Simulation summary

formula; symmetry; theory; width of the hyperbolic region [eV]; ⟨ε_2^inter⟩ (800–2500 nm)
MgHf2In; P4/mmm; DFT (r2SCAN); 0.00; 27
NbScSb; I4/mmm; DFT (r2SCAN); 0.00; 32
ScY4; I4/mmm; DFT (r2SCAN); 0.00; 26
Hf4AgN3; R-3m; DFT (r2SCAN); 0.00; 59
AlNi5Si2; Pbam; DFT (r2SCAN); 0.00; 35
Ta3SiC2; P63/mmc; DFT (r2SCAN); 0.00; 50
Al15Ga4AuLa5; I4mm; DFT (r2SCAN); 0.00; 46
La3Pd2ZnIn3; P-62m; DFT (r2SCAN); 0.00; 40
Mg8Sr3Ba; R3m; DFT (r2SCAN); 0.00; 39
ScZr4Ti; C2/c; DFT (r2SCAN); 0.00; 50
Ga5Ag4Ca2; Immm; DFT (r2SCAN); 0.00; 48
Pd3Y4Ge; Pmm2; DFT (r2SCAN); 0.00; 31
SnAg6Sr2; P-3m1; DFT (r2SCAN); 0.00; 45
ZnBa2N; Pnma; r2SCAN+rVV10; 0.00; 11
ZnMg3Li6; P2_1/m; DFT (r2SCAN); 0.00; 19
Zn6Cu2Pt; P-3m1; DFT (r2SCAN); 0.00; 37